At the HSE06 level, ZnCo2ZrHf in No. 44 shows a lowest optical phonon at the zone centre (negative if imaginary) of 93.67 cm⁻¹.

At the r2SCAN+D3(BJ) level, Hf3Se4Te2 in No. 12 (-1.5% isotropic strain within the (100) plane) shows a longest distance from Se to its first shell of neighbours of 2.672 Å and a strain normal to the (100) plane of 1.228 %.